{"formula": "Al₄GaFe₇", "sg": "P-3m1", "case": "Zn_Al defect (next to 1 Al, 10 Fe and 3 Ga), 1-in-12 replacement", "xc": "PBEsol", "a-axis length [Å]": 4.046, "c lattice constant [Å]": 10.07, "average nearest-neighbor distance at the 14-coordinate dopant site [Å]": 2.648, "change in average atomic volume [%]": -0.070}
{"formula": "Pd₃RhHf₄", "sg": "Pm", "xc": "r2SCAN", "a-axis length [Å]": 5.409, "length of lattice vector b [Å]": 4.402, "c lattice constant [Å]": 6.142}
{"formula": "ZnPtBa", "sg": "P6₃/mmc", "xc": "r2SCAN", "a-axis length [Å]": 4.434, "c lattice constant [Å]": 9.187, "volumetric mass density [g/cm3]": 8.446, "average nearest-neighbor distance [Å]": 2.853, "shortest nearest-neighbor distance [Å]": 2.560}
{"formula": "InK₆Te₄Cl", "sg": "P6₃mc", "case": "Sb_Te defect (4-fold site), 1-in-8 replacement", "xc": "r2SCAN", "a-axis length [Å]": 11.41, "c lattice constant [Å]": 8.096, "mean dopant–nearest-neighbour distance [Å]": 2.789, "change in average atomic volume [%]": 0.760}
{"formula": "Sn3O4", "sg": "P21/c", "case": "Si substituting for Sn (3-fold site), 1 in 12", "xc": "r2SCAN+rVV10", "a-axis length [Å]": 8.024, "length of lattice vector b [Å]": 4.781, "c lattice constant [Å]": 5.725, "average nearest-neighbor distance at the 3-coordinate dopant site [Å]": 1.743, "change in average atomic volume [%]": -3.077}
{"formula": "InCd₂CuSe₄", "sg": "Cm", "xc": "r2SCAN", "a-axis length [Å]": 15.67, "length of lattice vector b [Å]": 4.220, "c lattice constant [Å]": 7.292}
{"formula": "CuPt₃Ca₂", "sg": "R-3m", "case": "Mn_Cu defect, 1-in-4 replacement", "xc": "r2SCAN", "a-axis length [Å]": 5.508, "c lattice constant [Å]": 12.46, "average nearest-neighbor distance at the 6-coordinate dopant site [Å]": 2.612, "change in average atomic volume [%]": 0.931}
{"formula": "GaAgSeTe", "sg": "I2₁2₁2₁", "case": "P_Te defect, 1-in-8 replacement", "xc": "r2SCAN", "a-axis length [Å]": 6.050, "length of lattice vector b [Å]": 6.219, "c lattice constant [Å]": 11.50, "average nearest-neighbor distance at the 4-coordinate dopant site [Å]": 2.373, "change in average atomic volume [%]": -2.374}
{"formula": "primitive tetragonal Rh₄YB₄", "case": "C_B defect, 1-in-16 replacement", "xc": "r2SCAN", "a-axis length [Å]": 5.298, "c lattice constant [Å]": 7.431, "mean dopant–nearest-neighbour distance [Å]": 1.571, "change in average atomic volume [%]": -0.239}
{"formula": "AlNiRuMn", "sg": "F-43m", "case": "Co_Ru defect, 1-in-8 replacement", "xc": "r2SCAN", "a-axis length [Å]": 5.858, "average nearest-neighbor distance at the 8-coordinate dopant site [Å]": 2.497, "change in average atomic volume [%]": -0.858}
{"formula": "anatase TiO₂", "case": "Sr_Ti defect, 1-in-10 replacement", "xc": "PBEsol", "remark": "doubtful: the cell's symmetry or starting geometry may have kept it from a lower structure", "a-axis length [Å]": 3.671, "c lattice constant [Å]": 10.90, "average nearest-neighbor distance at the 6-coordinate dopant site [Å]": 2.451, "change in average atomic volume [%]": 7.915}
{"formula": "IrNb", "sg": "P4/mmm", "case": "Li_Nb defect, 1-in-16 replacement", "xc": "r2SCAN", "a-axis length [Å]": 2.869, "c lattice constant [Å]": 3.820, "average nearest-neighbor distance at the 12-coordinate dopant site [Å]": 2.760, "change in average atomic volume [%]": -0.773}
{"formula": "PdGeS₄", "sg": "P2/m", "xc": "HSE06+D3", "a-axis length [Å]": 5.660, "length of lattice vector b [Å]": 3.438, "c lattice constant [Å]": 5.932, "volumetric mass density [g/cm3]": 4.421, "average nearest-neighbor distance [Å]": 2.359, "mean separation ⟨d⟩ between palladium and its 6 closest neighbors [Å]": 2.362}
{"formula": "Pb₃CuHf₅", "sg": "P6₃/mcm", "case": "In_Pb defect, 1-in-12 replacement", "xc": "r2SCAN", "a-axis length [Å]": 8.652, "c lattice constant [Å]": 5.857, "average nearest-neighbor distance at the 13-coordinate dopant site [Å]": 3.192, "change in average atomic volume [%]": -0.151}
{"formula": "diamond cubic Sn", "case": "Pt_Sn defect, 1-in-32 replacement", "xc": "r2SCAN", "a-axis length [Å]": 6.535, "average nearest-neighbor distance at the 4-coordinate dopant site [Å]": 2.593, "change in average atomic volume [%]": -1.452}
{"formula": "Cu₃MgBa₂As₄", "sg": "P-4m2", "xc": "r2SCAN", "a-axis length [Å]": 4.474, "c lattice constant [Å]": 10.47}